First-principles data

compound & symmetry & system & functional & remark & mean atomic volume [Å3/atom] \\
\hline
cobalt nickel germanide Co6NiGe4 & P3m1 & - & r2SCAN meta-GGA & doubtful & 12.3 \\
intermetallic Ta2V & I4/mmm & - & HSE06 hybrid DFT & - & 16.5 \\
C4H20Cl6Ir2O6 & P-1 & - & rVV10 & - & 11.1 \\
intermetallic TiNiCu4Al2 & Pmmm & +2% biaxial strain parallel to (010) & DFT (PBEsol) & - & 12.8 \\
A15 Mo3Ge & - & - & DFT (PBEsol) & - & 14.8 \\
CsSrH3 & Pm-3m & +1% uniaxial strain along [001] & PET-OMat-S (machine-learned potential) & - & 23.5 \\
C16H10ZnN4O2 & P-1 & at 2 gigapascals & HSE06+D3 & - & 9.1 \\
intermetallic Fe6Cu3PdRu2 & P4/mmm & - & PET-OMat-S (machine-learned potential) & - & 12.5 \\
intermetallic RhCu4Ag4 & I4/mmm & - & PET-OMat-S (machine-learned potential) & - & 14.8 \\
intermetallic Ag3In2 & Fddd & - & SevenNet-0 (machine-learned potential) & - & 20.6 \\
CuInSeS & C2 & P1 order with 50% unlike pairs & PET-OMat-S (machine-learned potential) & - & 23.6 \\
Sb4MnSe8 & R-3m & +1.6% biaxial strain parallel to (0001) & DFT (PBEsol) & - & 25.3 \\